| Formula | Symmetry | Case | Method | Remark | Result |
|---|---|---|---|---|---|
| t-phase HfO2 (space group P42/nmc) with 6.25 cation% Y and 6.25 cation% P | - | 0 GPa, Hf28Y2P2O64 quasirandom supercell, single configuration | LDA | the same calculation in r2SCAN+rVV10 missed its lab check; the tetragonal cell is distorted, and is tetragonal only on average | mean static dielectric constant at fixed strain 33.5; minimum principal value of the static relative permittivity tensor at fixed strain 22.4; middle principal static relative permittivity at fixed strain 36.0; largest eigenvalue of the static dielectric tensor at fixed strain 42.3 |
| TiAl3 | #139 | P bound to the Ti vacancy | RPBE on rescaled r2SCAN geometries | not checked against measurements | log10 of the vacancy-to-host-atom ratio at which half of the phosphorus is trapped at 100 °C -30.4; log10 of the vacancy-to-host-atom ratio at which half of the phosphorus is trapped at 400 °C -17.4; log10 of the vacancy-to-host-atom ratio at which half of the phosphorus is trapped at 800 °C -11.4 |
| TaB2 | P6/mmm | F trapped at a vacancy of B, F next to 1 B, including the vacancy's formation, F taken from HF with release of H2, removed B referred to the pure element | r2SCAN+rVV10 on rescaled r2SCAN geometries | not checked against measurements; the real crystal is probably full of vacancies, unlike this ideal one | heat of solution without zero-point correction 3.60 eV; dissolution energy with r2SCAN zero-point correction 3.57 eV |
| initially bare monoclinic HfO2(-111), after adding 10.7 HF per nm² | - | one impact of a neutral 25 eV Ar atom, normal incidence, impact line 1.26 Å from a H atom 0.3 Å below the top and 1.79 Å from a F atom 0.2 Å below the top, slab at 0 K | r2SCAN+rVV10 on r2SCAN geometries | not checked against measurements; a longer run might end differently; one trajectory, not a mean | lasting change in total energy on going from the undisturbed target and free incident particle to the relaxed target plus any departed particles at rest 3.83 eV |
| combined attack of HF(aq) and H3O⁺(aq) that cleaves the Si–N bond in silicon nitride modeled as the cluster SiH(OH)2-NHSiH3 | - | associative reaction path, 1 M etchant as a preformed complex, 3 added explicit waters | LC-ωPBE-D3(BJ)/SMD//B3LYP-D4 | this method missed its lab check | Gibbs free energy of the reactant complex relative to the separated reactants at 25 °C 14.8 kJ/mol |
| a-GaZnO (Ga:Zn = 2:1) | - | H atom (of a hydroxyl; nearest O at 0.974 and 2.15 Å; its O has Ga at 1.94 Å (which has 4 O), Zn at 2.11 Å (4 O), Zn at 2.14 Å (4 O)) at interstitial H (charge +1; as a hydroxyl; nearest metals Ga at 2.4 Å, Zn at 2.5 Å, Zn at 2.6 Å, Ga at 2.8 Å and Ga at 3.1 Å) | LAK on r2SCAN geometries | such values missed their lab check, which had only other elements; a learned potential made the glass | ²H NMR quadrupolar coupling parameter C_Q 0.274 MHz; EFG asymmetry parameter η 0.01 |
| a-Ga2O3 | - | O atom (neighbours Ga at 1.85 Å (which has 4 O), Ga at 1.94 Å (5 O), Ga at 2.05 Å (5 O); 2.5 Å from the defect) at an O vacancy (charge +2; the missing O was bonded to 3 Ga; nearest metals Ga at 2.2 Å, Ga at 2.5 Å, Ga at 2.5 Å, Ga at 3.0 Å and Ga at 3.6 Å) | r²SCAN | not checked against measurements; a learned potential made the glass; without the cell's charged background, about 0.2 eV higher per unit of positive charge; with the core hole its sign may differ | initial-state O 1s core-level binding energy shift relative to the O average in the defect-free film -0.53 eV; O 1s BE shift (initial state only, same atom, defective minus pristine) -0.70 eV |
| H/Ge(110) at a coverage of one H on every top-layer Ge atom | - | etch step (*Ge)(*GeH)2GeH + Br(g) → (*Ge)(*GeH)2Ge• + HBr(g) (Br• taking H), 1.36 nm² slab model | r2SCAN+rVV10 | its k-points omit Γ, so the gap may be too wide | calculated pre-reaction bandgap of the thin slab with surface states 2.13 eV |